First-principles data

Rh₈Pt, slab cut parallel to the (110) plane, roughly 11 Å in thickness, corresponding to a {100} face of the cubic parent
functional: PBEsol
vacuum work function: 5.3 eV

Y₂Zn₂Al, slab cut parallel to the (100) plane, thickness ≈ 10 Å, indices referred to the ordered cell, Gd substituted for the outermost Y
functional: PBEsol
vacuum work function: 3.0 eV

Ca₃Mg₂Al₇, slab cut parallel to the (100) plane, thickness ≈ 14 Å, indices referred to the ordered cell, Ga substituted for the outermost Al
functional: PBEsol
remark: doubtful: a label or description may not fit the structure that was computed
vacuum work function: 3.4 eV

YScRuAg (P4mm), (110) slab, 4.7 Å slab
functional: r2SCAN
vacuum work function: 3.4 eV

La₃Bi₂Te (P3̄m1), (112̄0) slab, 6.9 Å slab
functional: r2SCAN
vacuum work function: 3.2 eV

Ga₃NAsSb (Imm2), (010) slab, 7.8 Å slab
functional: MS-PBEl
vacuum work function: 3.8 eV

PtAl₄Ge (P4/mmm), (101) slab, 3.4 Å slab
functional: HISS+SOC
vacuum work function: 4.2 eV

Zr₃NbC₂N₂ (P6̄m2), (112̄0) slab, 6.3 Å slab
functional: HSE06
vacuum work function: 3.5 eV

BaSr₂Au₆ (P6/mmm), (101̄0) slab, 7.1 Å slab
functional: r2SCAN
remark: doubtful
vacuum work function: 3.4 eV

Mg₅Rh₆Bi, slab cut parallel to the (010) plane, roughly 13 Å in thickness, corresponding to a {110} face of the cubic parent
functional: LDA
vacuum work function: 4.5 eV

Sc₂PTe₂, Cl_Te in a sheet, x_Cl = 7.14%
functional: PBEsol
vacuum work function: 5.3 eV

Ti7Mn2 (C2/m), (001) surface, 17.9 Å film
functional: PBEsol
vacuum work function: 3.7 eV